Simulation summary

Within r2SCAN, YPbSnI₇ (Cm) is found to have a formation energy of -1.19 eV atom⁻¹.
Cs4Br2IClF4 (Amm2) was studied in HSE06, where its formation energy equals -1.88 eV atom⁻¹.
Within PBEsol, ordered Cd₀.₂Hg₀.₈Te (I4̄m2) is found to have a formation energy of -0.19 eV atom⁻¹.
CaHN (Pnma) was studied in PBEsol, where its formation energy equals -0.88 eV atom⁻¹.
Within r2SCAN, NaCsTe (P6̄m2) is found to have a formation energy of -1.16 eV atom⁻¹.
WPbO₃ (Pm3̄m) was studied in TPSS, where its formation energy equals -1.56 eV atom⁻¹.
VCuO₃ (Cmcm) was studied in LDA (remark: doubtful: it includes the strain energy of another functional's geometry), where its formation energy equals -1.93 eV atom⁻¹.
PdPtMg₄Ge₂ (P6̄m2) was studied in PBEsol, where its formation energy equals -0.52 eV atom⁻¹.
CdLi₂I₄ (I4̄2m) was studied in LDA+SOC, where its formation energy equals -1.21 eV atom⁻¹.
Y₃As₂Bi (P3̄m1) was studied in HSE06, where its formation energy equals -1.57 eV atom⁻¹.
Within PET-OMat-S (machine-learned potential), ScLaAsTe (R3m) is found to have a formation energy of -1.43 eV atom⁻¹.
InNi₂Mg (P4/mmm) was studied in rev-vdW-DF2, where its formation energy equals -0.20 eV atom⁻¹.
Ga₂InAs₃ (Pmm2) was studied in AM05 (remark: doubtful: it includes the strain energy of another functional's geometry), where its formation energy equals -0.29 eV atom⁻¹.
Al₃Ru₄Si (Pmmm) was studied in PBEsol, where its formation energy equals -0.70 eV atom⁻¹.
Within PBEsol, CdAgKSe₂ (P2/c) is found to have a formation energy of -0.61 eV atom⁻¹.
Within optB88-vdW, Mn2CoNi9 (P-3m1) (remark: doubtful: it includes the strain energy of another functional's geometry) is found to have a formation energy of -0.06 eV atom⁻¹.
Li₃RbCsBr₅ (Cm) was studied in LDA, where its formation energy equals -1.90 eV atom⁻¹.
Mn₃V₆Ti₂Hf (Immm) was studied in r²SCAN+rVV10, where its formation energy equals -0.05 eV atom⁻¹.
Sr4SeS2Te (Pmmm) was studied in LDA (remark: doubtful: it includes the strain energy of another functional's geometry), where its formation energy equals -2.05 eV atom⁻¹.
Within HSE06, PbAg₂GeS₂Se₂ (C2) is found to have a formation energy of -0.37 eV atom⁻¹.
V3Mo3Sb2 (R32) was studied in r2SCAN, where its formation energy equals -0.16 eV atom⁻¹.
IrCdNaH₆ (F4̄3m) was studied in LDA (remark: doubtful: it includes the strain energy of another functional's geometry), where its formation energy equals -0.32 eV atom⁻¹.
Within r2SCAN, Ir₄P₄TeS₃ (R3) is found to have a formation energy of -0.73 eV atom⁻¹.
Within HSE06, ordered Sn₀.₄Si₀.₆ (Cm) is found to have a formation energy of 0.14 eV atom⁻¹.